Computed values

| formula | symmetry | functional | volume [Å³ per atom] |
|---|---|---|---|
| AlGaMgO4 | R3m | SevenNet-0 (machine-learned potential) | 11 |
| Na2PtO6 | R-3 | PET-OMat-S+D3(BJ) (machine-learned potential) | 11 |